Crystal, Case, Theory, Remark, Result
4H-silicon carbide, "C_Si–F_C pair, 4H polytype, charge -1, on the C site with 4 Si at 1.88 to 1.90 Å and the Si site with 4 C at 1.89 to 1.90 Å", r²SCAN, -, "atoms-in-molecules (AIM) charge of one carbon atom 1.3 Å from the defect's center -0.28 e; atoms-in-molecules (AIM) charge of one carbon atom 1.7 Å from the defect's center -2.03 e; avg. Bader charge (2 C sites, 2.1 Å from defect center) -2.06 e; Bader charge of one Si atom 2.7 Å from the defect center (lower value of the 2 types at that distance) 2.68 e; net Bader charge of one silicon atom located 2.7 Å from the center of the defect, for the higher-valued of 2 kinds of site there 2.85 e; atoms-in-molecules (AIM) charge of one silicon atom 2.8 Å from the defect's center 2.68 e"
low-cristobalite SiO₂ (101) facet terminated by single silanols at 4.9/nm², "C atom (in C4H12NO3Si; bonded to 2 H, N and C) of the adsorbed product of the step O-SiH2(NEt2)* + O3 → O-SiH2(NEtCHMe-OOOH)* (earlier: SiH2(NEt2)2 binds at O-H and loses NEt2 as HNEt2), coverage 0.61 per nm²", r2SCAN on r2SCAN+rVV10 geometries, the product may have lower forms, "ground-state Bader charge of C 0.35 e; Bader charge on C in the core-hole state, including the charge of the hole -0.74 e; change in adsorbate Bader electron population from the ground state to the core-hole state (overestimates electron transfer) 0.06"
clean Cu(111) surface, "C atom (in a molecule with no bond to the surface; bonded to 3 H and C) of intact adsorbed Si(nPr)Cl3, coverage 1.14 per nm²", r2SCAN on r2SCAN+rVV10 geometries, "at best metastable, as a reacted form is lower", "ground-state Bader charge of C 0.03 e; Bader charge on C in the core-hole state, including the charge of the hole -1.11 e; change in adsorbate Bader electron population from the ground state to the core-hole state (overestimates electron transfer) 0.30"
a-Al₂O₃ (7.2 OH/nm²), "C atom (in a molecule with no bond to the surface; bonded to O and W; one of 6 alike) of intact adsorbed W(CO)6, coverage 0.90 per nm²", r2SCAN on r2SCAN+rVV10 geometries, "one small patch, and a learned potential made the glass; the surface is metastable, as it has a lower form; a bond of the surface opens", "ground-state Bader charge of C 0.88 e; Bader charge on C in the core-hole state, including the charge of the hole 0.33 e; change in adsorbate Bader electron population from the ground state to the core-hole state (overestimates electron transfer) 0.06; spread of the C 1s initial-state shifts across like atoms (highest minus lowest) 0.17 eV"